Simulation summary

crystal	case	theory	remark	result
a-SiO2 (4.1 OH/nm²)	reaction O-H* + O-Sn(OMe)3* → (O)2Sn(OMe)2* + MeOH (later ligand exchange; following O-H* + Sn(OMe)4 → O-Sn(OMe)3* + MeOH; the grafted Sn is bonded to one O and one OH of the surface), calculated in a cell of 1.45 square nanometers	HSE06-D3(BJ)//r2SCAN+rVV10 with a CCSD(T) cluster correction	not checked against measurements; one patch of a glass that a learned potential made	reaction energy ΔE with the products at infinite separation 0.72 eV; surface reaction energy before desorption of the gaseous product -0.07 eV; gaseous product desorption energy 0.79 eV
the reaction HCN* → CH* + N* on Si-terminated tetragonal WSi2(112) precovered with 12.1 N per nm²	1.24 nm² cell	optB88-vdW//rev-vdW-DF2	not checked against measurements; the surface itself rearranges; the layer rearranges into a lower form than its reference; the layer rearranges into a higher form than its reference, and a lower one may exist; the layer has a lower arrangement that the search missed; may include a further rebuilding of the surface	reaction energy with each species adsorbed separately -0.61 eV